Calculated properties

the reaction Ru(CH2CHCHCH2)* + O* → Ru(CH2CHCCH2)* + OH* on Ru(10-15) / r2SCAN+rVV10//rev-vdW-DF2 (remark: the same calculation in rev-vdW-DF2 missed its lab check) / activation barrier from the separately adsorbed reactants 2.18 eV
Langmuir–Hinshelwood step BH<sub>3</sub>* + F* → BH<sub>2</sub>* + HF* on the (110) surface of Mo precovered with 10.7 F per nm², A = 1.12 nm² / optB88-vdW//rev-vdW-DF2 (remark: the same calculation in rev-vdW-DF2 missed its lab check on clean surfaces' barriers; the layer rearranges into a higher form than its reference, and a lower one may exist; the layer has a lower arrangement that the search missed) / activation barrier from the separately adsorbed reactants 1.80 eV